- amorphous HfOF2 model, ligand transfer F* + AlCl(CH3)2 → CH3* + AlFCl(CH3), which hands CH3 to a top Hf atom (originally bonded to 6 F), periodic surface cell, 1.39 nm² in area: r²SCAN+rVV10 (remark: one site of one small amorphous model) new carbon–hafnium bond length in the product 2.16 angstrom